Calculated properties

dimerized Si0.5Ge0.5(100)-(2×1) with all dimer atoms singly capped by chlorine, etch step (*Ge)GeCl3 → *GeCl + GeCl2(g) (GeCl2 leaving; once the site has reacted with 2 HCl), reacting Ge with initial Ge–Cl 2.15, 2.15, 2.16 Å and Ge–Ge 2.49 Å, 2.15 Å and 2.49 Å bonds cleaved, 1.22 nm² supercell by rev-vdW-DF2//r2SCAN+rVV10 (remark: r2SCAN+rVV10 missed its lab check on barriers; includes the strain of a crowded layer; one random arrangement of the alloy) -> ΔE‡ 0.71 eV
beta-Ga2O3 (C2/m), N on O's site next to Zn on Ga's site, in its lowest form at each charge by hybrid DFT (HSE06) (remark: the pair may not be bound; not checked against measurements) -> V_rel (q = -2, E_F = VBM) 9.1 Å³, Ω_rel for q = -2 with E_F at the conduction-band minimum -5.8 Å³, ∂E^f/∂ε_biax, (001) plane, tensile ε > 0, q = -2, E_F = VBM -161 meV/%, first derivative of the defect formation energy with respect to tensile strain, [100] uniaxial stress, q = -2, Fermi level pinned at the top of the valence band -45 meV/%
HfO4Zr (Pc, monoclinic), Hf-site Ta, N↑ − N↓ equivalent to 1 μB at q = -2 and 0 μB at q = -3 by DFT (r2SCAN) (remark: one charge is never the lowest (negative U)) -> offset ΔQ of the potential energy curve minima for charge states -2 and -3 8.12 amu^½ Å, largest shift in atomic position between the relaxed -2 and -3 charge states 0.49 Å
rock-salt MgO, O-site N, N↑ − N↓ equivalent to 2 μB at q = +1 and 1 μB at q = 0 by DD-r2SCAN + one-dimensional multiphonon theory with HSE06 coupling (remark: from an extrapolated curve; such values missed their lab check badly, and real capture can be far faster) -> σ_p (direct multiphonon, 300 K, q = 0) 4.9e-16 cm²
amorphous In-Ga-Zn oxide (In:Ga:Zn = 3:1:1), O atom (bonded to 1 In, 1 Ga and 1 Zn; 3.48 Å from the defect) at interstitial H (charge -1; as a hydroxyl; nearest metals Zn at 2.5 Å, In at 2.6 Å, In at 2.6 Å, Ga at 2.6 Å and In at 2.9 Å) by DFT (r2SCAN) (remark: not checked against measurements; a learned potential made the glass; metals trap two of the electrons, and in HSE06 such forms are almost never as stable as charge +1; includes a lasting rearrangement of the glass; without the cell's charged background, about 0.2 eV higher per unit of positive charge; with the core hole its sign may differ) -> initial-state oxygen 1s core-electron binding energy minus its mean value in the film without defects -0.55 eV, initial-state ΔBE(O 1s) vs. the same atom without the defect -0.38 eV
α-GaN, pair made of Ga-site Zn and N-site F, minimum-energy configuration at every charge state by DD-r2SCAN (remark: not checked against measurements) -> V_rel (q = -1, E_F = VBM) 6.2 Å³, Ω_rel for q = -1 with E_F at the conduction-band minimum 0.2 Å³, ∂E^f/∂ε_biax, (001) plane, tensile ε > 0, q = -1, E_F = VBM -21 meV/%, dE_f/dε for uniaxial stress ∥ [100] (ε > 0 in tension, q = -1, E_F = E_VBM, min. over orientations) -50 meV/%, upper limit over orientations of the formation energy vs. tensile strain slope, uniaxial stress along [100], charge -1, Fermi energy at the valence band edge 57 meV/%
gaseous In(NCO)2, name: bis(isocyanato)indium by binary-encounter-Bethe (BEB) theory on G0W0 levels//ωB97X-D3(BJ) (remark: not checked against measurements) -> σ_ion (total, electron impact, 10 eV) 0.0515 Å², σ_ion (total, electron impact, 12 eV) 0.404 Å², σ_ion (total, electron impact, 15 eV) 1.50 Å², σ_ion (total, electron impact, 20 eV) 3.96 Å², σ_ion (total, electron impact, 30 eV) 7.87 Å², σ_ion (total, electron impact, 50 eV) 11.8 Å²
4H-SiC (P63mc), B on C's site next to interstitial F, 4H polytype, charge +2, Cs symmetry, local vibrational mode: the 2nd highest of 2, an asymmetric Si-B-Si stretch by RPBE at r2SCAN's lattice -> wave number within the harmonic approximation 1013 cm⁻¹
bare m-HfO2(001) surface, F atom (bonded to 2 Hf of the surface; one of 2 alike) of reacted XeF2 (split into Xe (on Hf) and 2 × F (on Hf)), at a coverage of 0.95/nm² by r2SCAN ΔSCF on r2SCAN+rVV10 geometries (remark: not checked against measurements; the surface is metastable, as it has a lower form; other products may be lower) -> ΔBE(F 1s) vs. F bonded to Xe in XeF2(g) -1.00 eV, initial-state term of ΔE_B(F 1s) relative to F attached to Xe in XeF2 gas -0.06 eV, electronic relaxation part of the fluorine 1s XPS shift, referenced to F attached to Xe in XeF2 vapour -0.94 eV
SiO2(101) (α-cristobalite, 4.9 single silanols/nm²), band of the O-H stretch of weakly hydrogen-bonded OH bonded to Si (one mode per cell) at the reacting site before the step O-SiMe3* + ZrCp(NMe2)3 → O-Zr(C5H5)(NMe2)2* + SiMe3(NMe2) (earlier: SiMe3(NMe2) binds at O-H and loses NMe2 as HNMe2), simulation cell of 1.6 nm² by rev-vdW-DF2 (remark: such values missed their lab check in r2SCAN+rVV10) -> wave number (harmonic) 3535 cm⁻¹
single Hf atom adsorbed on monolayer 1T-HfS2 by transition-state theory on HSE06//r2SCAN+rVV10 with r2SCAN+rVV10's prefactor (remark: the same calculation in r2SCAN+rVV10 missed its lab check on barriers; the program warned about an electronic state; assumes that the spin changes freely along the path) -> jump rate per path along the easiest diffusion direction at 25 °C 0.040 s⁻¹, jump rate per path along the easiest diffusion direction at 100 °C 26 s⁻¹, jump rate per path along the easiest diffusion direction at 250 °C 40000 s⁻¹, jump rate per path along the easiest diffusion direction at 400 °C 2.4e+06 s⁻¹
ferroelectric LiNbO3 (R3c, rhombohedral), Ar in an interstitial position by hybrid DFT (HSE06) -> distance between Ar and its nearest neighbor Li in the +3 charge state 2.17 Å
amorphous Ga-Zn oxide (Ga:Zn = 1:1), O atom (bonded to 1 Ga and 3 Zn at 1.88 to 2.13 Å), defect-free, quenched sample 3 by HSE06 on r2SCAN geometries (remark: such values missed their lab check; a learned potential made the glass) -> ¹⁷O quadrupolar coupling constant C_Q -1.72 MHz
α-quartz GeO2 (P3_121, trigonal), Ge-site Mg, N↑ − N↓ equivalent to 1 μB at q = +1 and 0 μB at q = 0 by HISS (remark: it has rearranged away from the named sites; the same atoms are lower as another defect; this method missed its lab check) -> trap level E_t − E_v (+1/0) 2.31 eV, trap depth E_c − E_t (+1/0) 4.61 eV
cubic W (Pm-3n, cubic), A15 crystal, shear plane (001), shear direction [110], cell otherwise free to relax by DFT (r2SCAN) (remark: the structure may change to another form before the highest stress; past the first instability in r2SCAN) -> strain normal to the shear plane at 29.8% shear strain 1.3 %, strain normal to the shear plane at 31.5% shear strain 1.5 %, strain normal to the shear plane at 35% shear strain 1.6 %, strain normal to the shear plane at 38.5% shear strain 1.6 %, strain normal to the shear plane at 42% shear strain 1.5 %, strain normal to the shear plane at 43.8% shear strain 1.5 %
a free-standing (010) film of 6 cation layers cut from polar orthorhombic (Pca21) Hf0.5Zr0.5O2, polar axis c, Hf and Zr in alternate planes, 2×1 cell, bare, doped with 2 Y for Hf and 1 O vacancy per 53 Å² cell, dopants in the middle layers by r2SCAN on r2SCAN+rVV10 geometries (remark: not checked against measurements; includes a rearrangement of a face) -> dissolution energy of bixbyite Y2O3 with displaced host cations forming monoclinic HfO2 -0.141 eV per Y, absolute change on doping in the vacuum-level difference between the two faces 0.14 eV